MgZnO₂ (Cm), +2% isotropic strain within the (010) plane by GGA-PBEsol → mean atomic volume 12.1 Å³ per atom